DFT results

Q: What does WC give for the (1 1 0) surface plane of NbP (niobium monophosphide) [I41md] (8.2 Å film) (remark: doubtful: it includes the strain energy of another functional's geometry)?
A: The E_surf is 2.4 J m⁻².